crystal & symmetry & method & result \\
\hline
diammonium hexachloropalladate & Fm$\bar{3}$m, #225 & r2SCAN+rVV10 & 2p-projected electron count per N site in the occupied bands 4.2; DOS-weighted average of E − E$_{VBM}$ over occupied N 2p states -7.41 eV; 1s-projected electron count per H site in the occupied bands 0.4; DOS-weighted average of E − E$_{VBM}$ over occupied H 1s states -7.41 eV; 4d-projected electron count per Pd site in the occupied bands 8.2; DOS-weighted average of E − E$_{VBM}$ over occupied Pd 4d states -3.44 eV \\
ThGeI$_6$ & P$\bar{3}$1m, #162 & r2SCAN+rVV10 & 6d-projected electron count per Th site in the occupied bands 2.3; 5f-projected electron count per Th site in the occupied bands 0.6; DOS-weighted average of E − E$_{VBM}$ over occupied Th 5f states -1.36 eV; 4s-projected electron count per Ge site in the occupied bands 2.0; DOS-weighted average of E − E$_{VBM}$ over occupied Ge 4s states -6.38 eV; 4p-projected electron count per Ge site in the occupied bands 1.8 \\
K6Ge2O7 & P21/c & r²SCAN & 2p-projected electron count per O site in the occupied bands 5.2; DOS-weighted average of E − E$_{VBM}$ over occupied O 2p states -1.19 eV \\
Ca$_2$Ir$_2$ZnIn$_3$ & Cm, #8 & r²SCAN & 5d-projected electron count per Ir site in the occupied bands 8.4; Ir 5d-band center vs. E$_F$ (occupied states) -2.17 eV; 3d-projected electron count per Zn site in the occupied bands 10; Zn 3d-band center vs. E$_F$ (occupied states) -7.07 eV; 5s-projected electron count per In site in the occupied bands 1.3; In 5s-band center vs. E$_F$ (occupied states) -5.79 eV \\
V3W3Al2 & Pmm2 & r²SCAN & 3d-projected electron count per V site in the occupied bands 3.9; V 3d-band center vs. E$_F$ (occupied states) -1.39 eV; 5d-projected electron count per W site in the occupied bands 5.1; W 5d-band center vs. E$_F$ (occupied states) -2.33 eV; 3p-projected electron count per Al site in the occupied bands 2.5; Al 3p-band center vs. E$_F$ (occupied states) -2.92 eV \\
Ga$_2$Sn$_3$Br$_8$ & C2/m, #12 & r2SCAN+rVV10 & 4p-projected electron count per Br site in the occupied bands 5.3; DOS-weighted average of E − E$_{VBM}$ over occupied Br 4p states -2.83 eV \\
ZrCo$_2$Pt & P4/mmm, #123 & r²SCAN & 4d-projected electron count per Zr site in the occupied bands 3.2; Zr 4d-band center vs. E$_F$ (occupied states) -3.18 eV; 3d-projected electron count per Co site in the occupied bands 7.8; Co 3d-band center vs. E$_F$ (occupied states) -1.97 eV; 5d-projected electron count per Pt site in the occupied bands 8.9; Pt 5d-band center vs. E$_F$ (occupied states) -4.12 eV \\
AgBiCuO4 & Imma & r2SCAN+U & 3d-projected electron count per Cu site in the occupied bands 9.2; Cu 3d-band center vs. E$_F$ (occupied states) -3.78 eV; 2p-projected electron count per O site in the occupied bands 5.0; O 2p-band center vs. E$_F$ (occupied states) -3.39 eV \\
BaCaBi$_3$ & Pnna, #52 & r2SCAN+rVV10 & 5p-projected electron count per Ba site in the occupied bands 6.0; Ba 5p-band center vs. E$_F$ (occupied states) -13.92 eV; 6s-projected electron count per Bi site in the occupied bands 1.9; Bi 6s-band center vs. E$_F$ (occupied states) -10.61 eV; 6p-projected electron count per Bi site in the occupied bands 3.9; Bi 6p-band center vs. E$_F$ (occupied states) -2.16 eV \\
TlNiPuS3 & Cmcm & r²SCAN & 6s-projected electron count per Tl site in the occupied bands 1.9; Tl 6s-band center vs. E$_F$ (occupied states) -4.89 eV; 6p-projected electron count per Tl site in the occupied bands 0.8; 3d-projected electron count per Ni site in the occupied bands 8.6; Ni 3d-band center vs. E$_F$ (occupied states) -2.17 eV; 6d-projected electron count per Pu site in the occupied bands 2.4 \\
KRuIO$_6$ & P312, #149 & r²SCAN & 3p-projected electron count per K site in the occupied bands 6.0; DOS-weighted average of E − E$_{VBM}$ over occupied K 3p states -12.28 eV; 4d-projected electron count per Ru site in the occupied bands 5.8; DOS-weighted average of E − E$_{VBM}$ over occupied Ru 4d states -3.81 eV; 5p-projected electron count per I site in the occupied bands 1.5; DOS-weighted average of E − E$_{VBM}$ over occupied I 5p states -7.77 eV \\
YMgSi$_3$ & Cmcm, #63 & r²SCAN & 4d-projected electron count per Y site in the occupied bands 2.3; Y 4d-band center vs. E$_F$ (occupied states) -2.96 eV; 3p-projected electron count per Si site in the occupied bands 3.1; Si 3p-band center vs. E$_F$ (occupied states) -4.18 eV \\